Simulation summary

## adsorbed NCCN on Rh(111)
rev-vdW-DF2 results
shortest bond from adsorbate N to surface Rh: 1.98 Å
shortest bond from adsorbate C to surface Rh: 2.02 Å
longest N-C bond length within the adsorbate: 1.33 Å
C-C bond length within the adsorbate: 1.42 Å